Calculated properties

orthorhombic CrB, (001)-oriented surface, t_film = 21.7 Å by CHGNet 0.3.0 (machine-learned potential) → surface energy γ 2.23 J/m2
monoclinic Hg2P3Cl (C2/c, no. 15), (001)-oriented surface, t_film = 3.7 Å by PBE+D3 (remark: doubtful: it includes the strain energy of another functional's geometry) → surface energy γ 0.53 J/m2
CsCl-type RuAl, (110)-oriented surface, t_film = 4.2 Å by PBEsol → surface energy γ 2.68 J/m2
hcp Cu, (0001)-oriented surface, t_film = 6.3 Å by r²SCAN (remark: doubtful: it includes the strain energy of another functional's geometry) → surface energy γ 1.56 J/m2; vs expt.: Cu (Fm-3m): mean surface energy = 1.75 J/m² (in ultra high vacuum or helium)
trigonal GaAlN2 (P3m1, no. 156), (11-20)-oriented surface, t_film = 4.8 Å by PET-OMat-S+D3(BJ) (machine-learned potential) → surface energy γ 2.42 J/m2
face-centered cubic Cd, (001)-oriented surface, t_film = 6.8 Å by revPBE+D3(BJ) → surface energy γ 1.03 J/m2; vs expt.: Cd (phase not stated): mean surface energy = 0.67 J/m² (573 K)
L12 PdAu3 (Pm-3m), (111) surface, 7.1 Å film by PET-OMAD-S (machine-learned potential) → surface energy γ 1.16 J/m2
ZrTi (P-3m1), (10-10) surface, 7.9 Å film by PET-MAD-S 1.6 (machine-learned potential) → surface energy γ 1.86 J/m2